Simulation summary

compound & space group & system & functional & remark & result \\
\hline
Zr2PdSb3 & P-4m2, no. 115 & - & HISS & - & average volume per atom 22 Å³ per atom \\
V2Pt3Zn & P4/mmm, no. 123 & under uniaxial strain of +0.75% in the [001] direction & r2SCAN & - & average volume per atom 14 Å³ per atom \\
nickel mononitride (NiN) & F-43m, no. 216 & - & r2SCAN & doubtful & E_form 0.4 eV/atom \\
Ni4AgSb & C2/m, no. 12 & - & HSE06 & - & theoretical E_gap 0.0 eV \\